DFT results

Q: What does DFT (PBEsol) give for a free-standing 2D crystal of RaGa2Br6?
A: The ionization energy is 6.8 eV.

Task: estimate the vdW-DF-cx result for the (010) face of Hf2TaMoSi2 (#26) (16.5 Å film) (remark: doubtful: it includes the strain energy of another functional's geometry).
Answer: surface energy 3.0 J/m2